Calculated properties

* GeS2 [P42/nmc], (001) surface, ending in S over Ge, from the bulk band edges: r²SCAN+rVV10 electron affinity 4.45 eV
* MoSe2 (molybdenum selenide) [P-6m2, #187], (0001) face, outermost layer Se, subsurface Mo: r²SCAN+rVV10 cleavage energy 15.5 meV/Å², tensile surface stress averaged over directions 0.0 N/m
* Pt3Ga [I4/mcm], (110) surface, ending in Pt2Ga2 over Pt and, on the other side, ending in Pt over 2 Pt: r²SCAN mean surface energy 1.91 J/m², mean tensile surface stress averaged over directions 2.4 N/m
* Lu2WO6 [P212121], C on O's site, site 4a at 0.18 0.64 0.82, in the growth that favours it most: r²SCAN with HSE06 band edges (remark: further charges may be stable) formation energy with Fermi level at valence band top (charge -2) 11.19 eV
* Ge4Se3S [P-1], (001) surface, ending in 2 Ge over SeS, from the bulk band edges: HSE electron affinity 3.55 eV
* NZP-type SrZr4(PO4)6, Al-on-Zr substitution (AlZr), site 6c at 0 0 0.15: r²SCAN with HSE06 band edges (remark: further charges may be stable) zero phonon line (electron capture at charge 0) 4.67 eV, relaxation energy (electron capture at charge 0) 1.58 eV, mean phonon energy (electron capture at charge 0) 84 meV, classical barrier to nonradiative capture (electron capture at charge 0) 1.51 eV, emission peak if radiative (electron capture at charge 0) 3.09 eV, emission width at 300 K (electron capture at charge 0) 0.89 eV
* YBi(PO4)2 [I-4m2, #119], N-on-O substitution (NO), site 8i at 0.17 0 0.66, in the growth that favours it most: r²SCAN with HSE06 band edges formation energy with Fermi level at valence band top (charge +1) 1.92 eV, formation energy with Fermi level at valence band top (charge 0) 2.93 eV, formation energy with Fermi level at valence band top (charge -1) 4.76 eV
* alpha-Al2O3, complex of an Al vacancy and an Y-on-Al substitution (VAl–YAl): HSE (remark: Y_Al–v_Al(+2) can rearrange into a lower defect; the host may rearrange around Y_Al–v_Al(+2); Y_Al–v_Al can rearrange into a lower defect; another spin is within 0.1 eV) net spin moment (charge +2) 1 μB
* Y6Ir2O (yttrium iridium oxide) [P21/c, #14], (010) face, outermost layer 2 Y, subsurface Ir: r²SCAN tensile surface stress averaged over directions 1.1 N/m
* AgIn3P2Se2 [P-4m2, #115], N-on-Se substitution (NSe): r²SCAN+rVV10 with HSE06 band edges unpaired electrons (charge 0) 1, unpaired electrons (charge -1) 0.00
* RuAsP [Pmn21, #31], As vacancy (VAs): r²SCAN with HSE06 band edges unpaired electrons (charge +1) 0.00, unpaired electrons (charge 0) 1, unpaired electrons (charge -1) 0.00
* AuAlSe2 (gold aluminum selenide) [Ibam, #72], Si-on-Al substitution (SiAl): r²SCAN+rVV10 with HSE06 band edges emission width at 300 K (hole capture at charge 0) 0.41 eV
* HfZrCuSb3 [P-4m2, #115], disordered solid solution: r²SCAN mean nearest neighbour distances (Hf–Cu) 2.98 Å, mean nearest neighbour distances (Hf–Sb) 2.97 Å, mean nearest neighbour distances (Zr–Cu) 3.00 Å, mean nearest neighbour distances (Zr–Sb) 2.98 Å
* half-Heusler YNiBi, (100) face, outermost layer a half layer of Ni, subsurface YBi, from the bulk band edges: r²SCAN electron affinity 3.32 eV
* ordered Hg0.5Zn0.5S [Cm, #8], (30-1) face, outermost layer Hg2Zn2S3, subsurface S and, on the other side, outermost layer S, subsurface Hg2Zn2S3: r²SCAN mean surface energy 0.39 J/m², mean tensile surface stress averaged over directions 0.2 N/m
* ZnFeF4 (zinc iron fluoride) [Cmmm, #65], (100) face, outermost layer F, subsurface ZnFeF2: r²SCAN+U outer atoms move out from slab middle (F) -0.05 Å
* Rb2Li2GeO4 [P-1, #2], (101) face, outermost layer Li, subsurface 2 Rb, from the bulk band edges: HSE electron affinity -0.38 eV
* TlHgAsS3 [Cmce, #64], (111) face, outermost layer S, subsurface TlS: r²SCAN+rVV10 outer atoms move out from slab middle (S) 0.03 Å
* Ag2CdSnSe3S [Cm], Sn vacancy, in the growth that favours it most: r²SCAN+rVV10 with HSE06 band edges formation energy with Fermi level in mid gap 2.44 eV
* Sr-Cu-Sn compound SrCu9Sn4 [I4/mcm, #140], (001) face, outermost layer a half layer of Sr, subsurface 2 Cu: r²SCAN tensile surface stress averaged over directions 0.8 N/m
* HgSeTe (Te fraction 0.262) [P3221, #154], disordered solid solution: r²SCAN+rVV10 mixing energy 8.1 meV/atom, interaction parameter 0.084 eV per shared site, density 8.84 g/cm³, volume above Vegard's law 0.6 %
* ordered Hg0.5Cd0.5Se [Pmn21, #31], (010) face, outermost layer a half layer of HgSe, subsurface HgSe, from the bulk band edges: r²SCAN+rVV10 ionization potential 5.65 eV
* SrIn2S4 (strontium indium sulfide) [Fddd, #70], F-on-S substitution (FS), site 32h at 0.0 0.09 0.5, in the growth that favours it most: r²SCAN+rVV10 with HSE06 band edges formation energy with Fermi level at valence band top (charge +1) -0.36 eV, formation energy with Fermi level at valence band top (charge -1) 4.46 eV
* Sr2Zn2O2SeS [P3m1, #156], Fe-on-Zn substitution (FeZn), site 1c at 2/3 1/3 0.26, in the growth that favours it most: r²SCAN with HSE06 band edges formation energy with Fermi level in mid gap 0.45 eV
* C8H16FeN4Na2O4S2 [P21/c], (100) surface, ending in H0.5O0.5 (out of HON) over 0.5 H (out of 2 H), half a plane of Na, 1.5 H (out of 2 H), H0.5O0.5N (out of HON) and H: r²SCAN+rVV10 surface energy 0.26 J/m2
* FeNb2S4 (iron niobium sulfide) [P-3m1, #164]: r²SCAN+rVV10 formation energy -1.09 eV/atom
* Mo2C [Pbcn], dilute Sn solute: r²SCAN (remark: it replaces Mo; with a chemical potential of -0.08 eV for the replaced atom) heat of solution from its element 3.09 eV
* Ga2TeSe2 [I41md, #109], Te on the Ga site (TeGa): r²SCAN+rVV10 with HSE06 band edges (remark: further charges may be stable; From another starting structure this defect rearranged the whole cell, so a lower form exists, its energies are upper limits, and its levels may be wrong) unpaired electrons (charge +1) 0.00, unpaired electrons (charge 0) 1, unpaired electrons (charge -1) 0.00, unpaired electrons (charge -3) 0.00
* zinc-blende AlP [F-43m, #216], self-localized electron: r²SCAN (remark: no self-trapped carrier was found) trapping energy 0.00 eV
* ordered Hf0.5Zr0.5O2 [Pc, #7], complex of an Y-on-Zr substitution and an Al-on-Hf substitution (YZr–AlHf), an ordered alloy: r²SCAN metastable transition level above valence band (-1/-2) 0.58 eV
* Ni0.5Fe0.5Ta2O6 [P42/mnm, #136], disordered solid solution: r²SCAN+U mixing energy 0.6 meV/atom, interaction parameter 0.022 eV per shared site, net spin moment 0.00 μB/atom, density 8.28 g/cm³, volume above Vegard's law 0.0 %
* W0.85Zr0.15S2 [R3m, #160], disordered solid solution: r²SCAN+rVV10 volume 18.6 Å³/atom